Simulation summary

GeSi2 (100) surface (#11), 11.0 Å film with H-terminated surfaces by rev-vdW-DF2 (remark: doubtful: it includes the strain energy of another functional's geometry) => surface energy referenced to the bulk and molecular H2 0.850 J/m^2
Sn3Ge2Si (I-4m2), (100) surface, 6.5 Å film, hydrogen-capped by GGA-PBEsol => surface energy referenced to the bulk and molecular H2 0.382 J/m^2